Simulation summary

When PbScS3 in R-3 is calculated with r²SCAN, the formation enthalpy is -1.21 eV atom⁻¹. We ran r²SCAN on Y₂CF in R3̄m and found that its formation enthalpy is -1.73 eV atom⁻¹. When Lu₂PtC in R3̄m is calculated with r2SCAN+rVV10, the formation enthalpy is -0.80 eV atom⁻¹. We ran r²SCAN on Ca₃YO₄ in R3̄m and found that its formation enthalpy is -3.16 eV atom⁻¹. We ran r2SCAN+rVV10 on Hg₂Cd₂GeS₆ in Cc and found that its formation enthalpy is -0.48 eV atom⁻¹. When ScHO in Pnma is calculated with HSE, the formation enthalpy is -2.32 eV atom⁻¹. We ran r²SCAN on LiZr₂ON₂ in I4/mmm and found that its formation enthalpy is -2.20 eV atom⁻¹. When CaLa₃Te₄ in Pm3̄m is calculated with r²SCAN, the formation enthalpy is -1.83 eV atom⁻¹. We ran r²SCAN on 1T-RhTe2 in P-3m1 and found that its formation enthalpy is -0.43 eV atom⁻¹. We ran r2SCAN+rVV10 on InSnSe₃ in R3̄ and found that its formation enthalpy is -0.49 eV atom⁻¹. When Y3Zn2Al2Si4As in R3m is calculated with r²SCAN, the formation enthalpy is -0.65 eV atom⁻¹. When LiCuIn₂Te₄ in I4̄ is calculated with r2SCAN+rVV10, the formation enthalpy is -0.53 eV atom⁻¹. When Mg5CdS6 in C2/m is calculated with HSE, the formation enthalpy is -1.42 eV atom⁻¹. When Cs₂AgSbSe₄ in Fddd is calculated with r2SCAN+rVV10, the formation enthalpy is -0.76 eV atom⁻¹. When ScNb₂N₂ in P3̄m1 is calculated with r2SCAN+D4, the formation enthalpy is -1.48 eV atom⁻¹. We ran r2SCAN+rVV10 on Pt₅Te₆ in R3̄m and found that its formation enthalpy is -0.39 eV atom⁻¹. When Ca2FeMo3O12 in I41/a is calculated with r²SCAN, the formation enthalpy is -2.43 eV atom⁻¹. We ran r²SCAN on TiMn in Pm-3m and found that its formation enthalpy is -0.12 eV atom⁻¹. When FeCoNi₄ in C2/m is calculated with r²SCAN, the formation enthalpy is -0.06 eV atom⁻¹. When YTa₂NbO₆ in Cm is calculated with r²SCAN, the formation enthalpy is -2.75 eV atom⁻¹. We ran r²SCAN on Hf₂CoCuSn₂ in P4̄2c and found that its formation enthalpy is -0.44 eV atom⁻¹. We ran r²SCAN on Cs₈AlO₄ in I4/mcm and found that its formation enthalpy is -1.43 eV atom⁻¹. We ran r2SCAN+rVV10 on SiPF₇ in P1 and found that its formation enthalpy is -3.00 eV atom⁻¹. We ran r2SCAN+rVV10 on AgGaSiTe₄ in I4̄ and found that its formation enthalpy is -0.21 eV atom⁻¹.